Computed values

Q: What does G0W0@ωB97X-D3(BJ)//ωB97X-D3(BJ) give for gaseous Co(CO)2(NO)(thf) (name: dicarbonyl(nitrosyl)(tetrahydrofuran)cobalt) (remark: not checked against measurements; spin-contaminated)?
A: The ionisation energy of occupied level 1, counted from the highest, degenerate levels grouped is 7.4 eV, the ionisation energy of occupied level 2, counted from the highest, degenerate levels grouped is 7.6 eV, the ionisation energy of occupied level 3, counted from the highest, degenerate levels grouped is 8.2 eV, the ionisation energy of occupied level 4, counted from the highest, degenerate levels grouped is 8.5 eV, the ionisation energy of occupied level 5, counted from the highest, degenerate levels grouped is 8.8 eV and the ionisation energy of occupied level 6, counted from the highest, degenerate levels grouped is 9.3 eV.

Q: What does PBEsol ΔSCF on r²SCAN geometries give for an O atom (bonded to 4 Hf at 2.08 to 2.50 Å; 2.6 Å from the defect's centre; 3.7 Å into the amorphous HfO2 from the electrode's outer plane) at interstitial O (1.4 Å outside the electrode's outer plane) in a stack of metal-insulator-metal stack (amorphous HfO2, W(110) electrodes, O excess of 6.2 atoms/nm²) (remark: atoms' shifts narrowly missed their lab check; one small model of the interface; the stack has a lower, rebuilt form)?
A: The O 1s binding energy shift with respect to the same atom without the defect is 0.03 eV, the O 1s ΔBE, initial-state part (with defect minus without, same atom) is -0.07 eV and the core-hole screening contribution to the O 1s shift with respect to the same atom in the absence of the defect is 0.10 eV.

Q: What does LC-ωPBE-D3(BJ)/SMD//B3LYP-D4 give for acid hydrolysis of the Si-C bond of Si(OH)3-C2H5 by H3O⁺ in water (cluster model of an as-deposited or plasma-treated low-k film) (3 further explicit waters, etchant at 1 mol/L, dissociative path) (remark: this method missed its lab check; no saddle was found, so a constrained structure stands in for it; probably too high, as the hydronium must stay beside the bond)?
A: The ΔG_TS2 relative to the free reactants (Si-O bond forming, T = 25 °C) is 153.8 kJ mol⁻¹.

Task: estimate the LAK on r²SCAN geometries result for AlP (F-43m) with S on 3.12% of the P sites (7.6×10²⁰ cm⁻³) (periodic array of neutral dopants, at the undoped r2SCAN lattice, no spin-orbit coupling) (remark: not checked against measurements).
Answer: host-core-aligned shift of the valence band maximum (VBM) with doping -0.059 eV, spectral weight retained by the valence band edge 98 %, S character at the top of the valence band 0.8 %, doping-induced conduction band edge shift (aligned at the host cores) -0.041 eV, spectral weight PKm(k) of the conduction band edge state 99 % and CBM weight on S 2.3 %